Simulation summary

## reaction Mo((CH3)3CN)2(N(CH3)2)2(g) → Mo(s) + 4/3 (CH3)3CNH2(g) + 2/3 CH3C(CH2)CH3(g) + 2 CH3NCH2(g) + 1/3 N2(g)
ωB97M-V with measured sublimation enthalpies results
remark: this method missed its lab check
enthalpy change of the reaction at 298 K: 0.03 eV

## reaction Ru(CH2CHCHCH2)(PhEt)(g) + 8 N2O(g) → Ru(s) + PhEt(g) + 4 CO2(g) + 3 H2(g) + 8 N2(g), PhEt: ethylbenzene
ωB97M(2) with measured sublimation enthalpies results
remark: the same calculation in ωB97M-V missed its lab check
enthalpy change of the reaction at 298 K: -24.47 eV